Q: What does HSE06 ΔSCF on r2SCAN geometries give for a Ga vacancy complexed with Hf on the In site (V$_\text{Ga}$–Hf$_\text{In}$) in monoclinic InGaZnO$_4$ (P2/m) (Ga and Zn ordered in rows, charge -2, on the In site with 6 O at 2.15 to 2.21 Å, atom: O with 1 Hf at 1.97 Å and 2 In at 2.12 to 2.15 Å, 2.0 Å from the defect) (remark: such values missed their lab check)?
A: The core-level O 1s binding-energy shift (relative to the same site in the perfect crystal) is -1.27 eV and the core-level O 1s binding-energy shift (relative to the mean over O's sites in the perfect crystal) is -1.37 eV.

Task: estimate the HSE06 (partly with r2SCAN force constants) + T-matrix and Boltzmann transport result for In on the B site (In$_\text{B}$) in cubic BAs (F-43m) (neutral defects at 1e20 cm⁻³) (remark: the same calculation in r2SCAN missed its lab check; from a small supercell, whose images affect the defect strongly).
Answer: mean phonon-defect scattering rate (1.5 THz) 0.99 ns⁻¹, mean phonon-defect scattering rate (2 THz) 6.1 ns⁻¹, mean phonon-defect scattering rate (3 THz) 300 ns⁻¹, mean phonon-defect scattering rate (4 THz) 62 ns⁻¹, mean phonon-defect scattering rate (6 THz) 70 ns⁻¹ and mean phonon-defect scattering rate (8 THz) 50 ns⁻¹

Task: estimate the r2SCAN ΔSCF on r2SCAN+rVV10 geometries result for a surface Si atom (bonded to Cl and 2 Si, and to Cl of the adsorbate; 1.6 Å below the adsorbate-free surface's top heavy atom) beside reacted Cl2 (split into 2 × Cl (on Si)) on Si(100)-(2×1), with one Cl on each dimer atom (coverage 0.85 per nm²) (remark: other products may be lower).
Answer: core-level Si 2p3/2 binding energy (from the vacuum level of the adsorbate-free surface, calibrated to one measured line) 106.97 eV, core-level Si 2p3/2 binding-energy shift (relative to the substrate's own line) 2.04 eV, initial-state part of the Si 2p3/2 shift (relative to the substrate's own line) 1.83 eV and final-state (screening) part of the Si 2p3/2 shift (relative to the substrate's own line) 0.21 eV

Q: What does RPBE on rescaled r2SCAN geometries give for an unsupported (110) film with a thickness of 0.61 nm, made of cubic NiAl (Pm-3m) (3-atomic-layer slab, ordered F adsorption on the top side at a coverage of 8.6 × 10¹⁴ atoms/cm², conduction along [001] at 300 K) (remark: not checked against measurements)?
A: The ballistic conductance per width (Fermi level shifted by -0.2 eV) is 5.89 G₀/nm, the ballistic conductance per width (Fermi level shifted by -0.1 eV) is 5.72 G₀/nm, the ballistic conductance per width (Fermi level shifted by +0.1 eV) is 7.08 G₀/nm and the ballistic conductance per width (Fermi level shifted by +0.2 eV) is 6.68 G₀/nm.

Q: What does rev-vdW-DF2 give for Si/Ti-terminated Ti$_5$Si$_3$(0001) with adsorbed SiCl$_3$OCH(CH$_3$)$_2$ (remark: the program warned about an electronic state; some starts fell apart, so it may be short-lived)?
A: The longest Si-Cl bond length within the adsorbate is 2.47 Å.

Task: estimate the rev-vdW-DF2 result for the reaction Si3H8* → SiH3SiH2* + SiH3* on Si-terminated CoSi2(111) precovered with 16.1 Si per nm² (1.12 nm² cell) (remark: not checked against measurements).
Answer: reaction energy (each species adsorbed separately) -1.16 eV

Q: What does rev-vdW-DF2//r2SCAN+rVV10 give for the reaction O-H* + Ru(PhEt)(Et-chd) → O-Ru(PhEt)(Et-chd·H)* (Ru(PhEt)(Et-chd) = (1-ethyl-1,4-cyclohexadiene)(ethylbenzene)ruthenium) at a full inhibitor layer of bis(dimethylamino)dimethylsilane (bound by SiMe2(NMe2)2 + H* → SiC4H12N* + C2H7N; 2.1 per nm²), less one molecule per cell, on amorphous SiO$_2$ with 4.1×10¹⁴ OH/cm² (supercell area of 1.45 nm²) (remark: not checked against measurements; one patch of a glass that a learned potential made; the reference layer relaxed to a lower form; the slab has a lower form)?
A: The reaction energy (from the separated reactants to the adsorbed products) is 0.14 eV.

Task: estimate the RPBE//r2SCAN+rVV10 result for the reaction Sc* + Al(CH3)3(g) → [1 Al in Sc's place]* + Sc(CH3)3(g) at a top Sc atom (originally bonded to 5 O) on bare bixbyite Sc$_2$O$_3$(111) surface (cell area 1.67 nm²) (remark: not checked against measurements).
Answer: reaction energy of the conversion 2.81 eV